Simulation summary

According to vdW-DF-cx, CaAuAl₆ [P4/mmm] has a heat of formation of -0.29 eV per atom.
According to rVV10, ZrMoS₄ [Cm] (remark: without LO-TO splitting) has a highest-frequency Γ mode without LO–TO splitting of 368 cm^-1.
According to SCAN, CuAu-I-type PtMn (biaxially strained by +2.25% in the (110) plane) has a magnetization M of 0.00 μB per atom.
At the HISS level, CaLu₂Au₃ [P4/mmm] shows a N(E) within ~0.2 eV of EF of 0.465 states/eV per atom.